Calculated properties

At the r2SCAN+rVV10 level, hexagonal CsMnF3 in P63/mmc shows a largest altermagnetic splitting between spin-up and spin-down bands of 0.00 eV, an average altermagnetic (AM) splitting of opposite-spin bands of 0.000 eV and an energy by which the lowest altermagnetic ordering is favored over its best non-AM competitor of 3.1 meV per magnetic atom. At the r2SCAN+rVV10 level, monoclinic FeAgF5 in C2/c shows a largest altermagnetic splitting between spin-up and spin-down bands of 0.10 eV, an average altermagnetic (AM) splitting of opposite-spin bands of 0.015 eV and an energy by which the lowest altermagnetic ordering is favored over its best non-AM competitor of 13.7 meV per magnetic atom.